Calculated properties

Compound	Space group	System	Method	Remark	Heat of formation [eV/atom]	lab value
NbReS$_3$Se	P3m1	-	MACE-MPA-0 (machine-learned potential)	doubtful: it includes the strain energy of another functional's geometry	-0.58	-
WMo$_3$O$_{12}$	Pm	-	PBE	doubtful: it includes the strain energy of another functional's geometry	-1.91	-
WMoN$_2$	P3m1	12% unlike-species pairs, P3m1 ordering	PET-OMat-S (machine-learned potential)	-	-0.37	-
TaMoCSi	R3m	-	PBEsol	-	-0.28	-
Pb$_2$SeTe	R$\bar{3}$m	-	PBE	-	-0.48	-
TiHfSiGe	Pmmm	-	PET-OMAD-S (machine-learned potential)	-	-0.53	-
SnO$_2$	C2/c	-	r2SCAN	doubtful: it includes the strain energy of another functional's geometry	-1.57	SnO2 (tetragonal, P42/mnm): formation enthalpy -580.7 kJ/mol (298 K)
TlInSSe	P4/mmm	-	PET-OMAD-S (machine-learned potential)	-	-0.34	-
AlYSc2O6	P4/mmm	-	PBEsol	-	-2.48	-
PbHfCSn	P3m1	-	rev-vdW-DF2	-	0.09	-
Ba2TiPbO6	Amm2	-	PBE	-	-2.37	-
Fe$_3$Ni$_6$GeSi$_2$	P$\bar{3}$m1	-	MACE-MPA-0 (machine-learned potential)	-	-0.20	-
TiPtNi2Si4	Pm	-	revTPSS	doubtful: it includes the strain energy of another functional's geometry	-0.49	-
Pb$_2$ZrNbO$_6$	P4/mmm	-	PBEsol	-	-2.27	-
Ta$_3$WC$_4$	R$\bar{3}$m	-	PBEsol	-	-0.45	-
BaZnOSe	Pm	-	r2SCAN	doubtful: it includes the strain energy of another functional's geometry	-1.86	-